Calculated properties

According to HSE06, the complex formed by fluorine at the oxygen position and a hydrogen interstitial (F_O–Hᵢ) in alpha-aluminum oxide (charge -1, spin 1/2, about C1 symmetry) (remark: this charge is never the stable one) has a summed spin population Σρ(Al) of 0.52 electrons, a summed spin population Σρ(F) of 0.07 electrons, a summed spin population Σρ(H) of 0.14 electrons and a summed spin population Σρ(O) of 0.27 electrons.